Formula, Symmetry, Functional, Remark, Result
AlB3N3Sb, Pmm2, vdW-DF-C09, doubtful, DOS near E_F (about ±0.2 eV) 0.137 states/eV per atom
Fe4Co5Pt, Cmmm, DFT (LDA), -, DOS near E_F (about ±0.2 eV) 1.048 states/eV per atom; spin polarisation near the Fermi level -62.80 %; highest spin moment of any atom 2.612 μ_B